Calculated properties

When Ir7Hg (Fm-3m) (on the lattice of Ir7In) is calculated with DFT-r2SCAN, the polycrystalline P-wave velocity is 5.088 km s⁻¹, the speed of sound (shear waves, polycrystal) is 2.771 km s⁻¹ and the Debye temperature from elastic wave velocities is 374.6 K.
When BiInF6 (R-3) is calculated with SCAN (remark: doubtful: it includes the strain energy of another functional's geometry), the formation energy from the elements is -2.60 eV per atom.
When BiAs<sub>7</sub>Se<sub>12</sub> (#6) is calculated with PET-OMat-S+D3(BJ) (machine-learned potential), the cell volume per atom is 24.3 A^3/atom.
When Rb<sub>2</sub>CoF<sub>6</sub> (#225) (-3.6% strain along [001], no Poisson relaxation) is calculated with AM05, the magnetization M is 0.11 μB/atom.